First-principles data

r²SCAN+rVV10 gives polar orthorhombic (Pca21) HfO2 with Cr on 18.8% of the cation sites and compensating vacancies on 4.69% of the O sites (stress-free, one quasi-random Hf26Cr6O61 cell) an average transverse effective charge Z*_T of Cr of 3.35 e, an average transverse effective charge Z*_T of Hf of 5.16 e and an average transverse effective charge Z*_T of O of -2.53 e.